compound  space group  theory  volume [Å³ per atom]
Ag2Ta2Se5S  Cm  DFT-PBEsol  20.2
Sc4PdNi3  R-3m  PET-OMat-S (machine-learned potential)  16.5
CaZn3Ge2  C2/m  PET-OMAD-S (machine-learned potential)  18.2
Mg3Ge2  P43212  DFT-PBEsol  19.6